SiHN(CH$_{3}$)$_{2}$* → N(CH$_{3}$)$_{2}$* + SiH* on W(110) was studied in optB88-vdW//rev-vdW-DF2 (remark: not checked against measurements), where its reaction energy (each species adsorbed separately) equals -0.42 eV.
Within RPBE//rev-vdW-DF2, the reaction CH3OH* → CH3O* + H* on Si-terminated NbSi2(10-12) (remark: not checked against measurements) is found to have a reaction energy (each species adsorbed separately) of -1.08 eV.
Within rev-vdW-DF2, the reaction iPr-dad* → CH3CH(CH3)NCHCNCH(CH3)CH3* + H* on Si-terminated NiSi2(111) (iPr-dad: 1,4-diisopropyl-1,4-diazabutadiene) (remark: not checked against measurements) is found to have a reaction energy (each species adsorbed separately) of 0.47 eV.
Within rev-vdW-DF2, the reaction Si2* → 2 Si* on Al-terminated θ-CuAl2(001) (remark: not checked against measurements) is found to have a reaction energy (each species adsorbed separately) of -0.65 eV.
RuO(CH$_{2}$CHCH$_{2}$)* → RuO* + CH$_{2}$CHCH$_{2}$* on Ru(0001) was studied in optB88-vdW//rev-vdW-DF2 (remark: this method puts whole depositions too far uphill), where its reaction energy (each species adsorbed separately) equals 0.22 eV.
Within RPBE//rev-vdW-DF2, the Langmuir–Hinshelwood step cyclo[CCCH$_{2}$CH$_{2}$CHCHCHCH$_{2}$](a) + O(a) → cyclo[CCCH$_{2}$CH$_{2}$CCHCHCH$_{2}$](a) + OH(a) over Rh(211) (remark: not checked against measurements) is found to have a reaction energy (each species adsorbed separately) of 0.52 eV.
Within optB88-vdW//rev-vdW-DF2, the reaction CHNH$_{2}$(a) → CHNH(a) + H(a) on Al-terminated γ-TiAl(110) (remark: not checked against measurements) is found to have a reaction energy (each species adsorbed separately) of -0.71 eV.
The reaction SiMe3(OMe) → SiMe3* + OMe* (SiMe3(OMe) = methoxytrimethylsilane) on clean (110) facet of Mo (A = 1.12 nm² per cell) was studied in rev-vdW-DF2//r2SCAN+rVV10 (remark: not checked against measurements), where its reaction energy (from the separated reactants to the adsorbed products, with the surface annealed) equals -1.93 eV.
The reaction O-H* + hexyne → O-(hexyne·H)* (hexyne = 3-hexyne) on methylated a-SiO$_{2}$ (SiOCH model) with 2.8 Si-CH$_{3}$ and 1.4 OH per nm² (A = 1.45 nm² per cell) was studied in r2SCAN+rVV10 (remark: not checked against measurements; one patch of a glass that a learned potential made; the slab may have a lower form), where its reaction energy (from the separated reactants to the adsorbed products) equals -1.65 eV.
Within rev-vdW-DF2//r2SCAN+rVV10, the etch step (*Si)3SiH + F2(g) → (*Si)3SiF + HF(g) (F2 replacing H) on H-terminated Si(111) with one H per top-layer Si atom (surface area of 1.15 nm² per cell) (remark: not checked against measurements) is found to have a reaction energy (from the separated reactants to the separated products) of -6.41 eV, a reaction energy (from the separated reactants to the adsorbed products, before desorption) of -6.53 eV and a desorption energy of the gaseous product of 0.12 eV.
The reaction O-H* + MoO2Br2 → O-MoO2Br* + HBr on Cu$_{2}$O(100) with 5.6 bridging OH/nm² (model of native copper oxide) (A = 1.43 nm² per cell) was studied in HSE06-D3(BJ)//r2SCAN+rVV10 (remark: not checked against measurements), where its reaction energy (from the separated reactants to the adsorbed products) equals -1.20 eV, its reaction energy (from the separated reactants to the separated products) equals -0.66 eV and its desorption energy of the gaseous product equals 0.53 eV.
The reaction O-H* + Mo(NMe2)4 → O-Mo(NMe2)3* + HNMe2 (Mo(NMe2)4 = tetrakis(dimethylamido)molybdenum) on amorphous Al$_{2}$O$_{3}$ surface with an OH density of 7.2 nm⁻² (A = 1.11 nm² per cell) was studied in r2SCAN+rVV10 (remark: not checked against measurements; a structure isn't fully relaxed; one patch of a glass that a learned potential made; the slab has a lower form), where its reaction energy (from the separated reactants to the adsorbed products) equals -1.51 eV and its desorption energy of the gaseous product equals 0.67 eV.
Within rev-vdW-DF2, the reaction Zr(CH3)(Cp)* → Zr(Cp)* + CH3* on Si-terminated ZrSi2(021) (axes c < a < b) (remark: this method puts whole depositions too far uphill) is found to have a reaction energy (each species adsorbed separately) of -1.12 eV.
SiH$_{3}$Br* → SiH$_{3}$* + Br* on the Si-terminated Mo$_{5}$Si$_{3}$(110) surface was studied in RPBE//rev-vdW-DF2 (remark: not checked against measurements), where its reaction energy (each species adsorbed separately) equals -0.88 eV.
Within rev-vdW-DF2//r2SCAN+rVV10, the reaction O-H* + MoO2Cl2 → O-MoO2Cl* + HCl at a full inhibitor layer of (dimethylamino)trimethylsilane (bound by SiMe3(NMe2) + H* → SiC3H9* + C2H7N; 3.9 per nm²) on amorphous Ta$_{2}$O$_{5}$ surface with an OH density of 4.7 nm⁻² (A = 1.27 nm² per cell) (remark: not checked against measurements; one patch of a glass that a learned potential made; the slab has a lower form) is found to have a reaction energy (from the separated reactants to the separated products) of 1.33 eV.
the surface reaction Co(CO)$_{3}$(NO)(ad) → Co(CO)$_{3}$(ad) + NO(ad) on Si-terminated CoSi$_{2}$(111) after deposition of 16.1 Si atoms/nm² (in-plane cell area 1.12 nm²) was studied in r2SCAN+rVV10//rev-vdW-DF2 (remark: this method puts whole depositions too far uphill), where its reaction energy (each species adsorbed separately) equals 0.30 eV.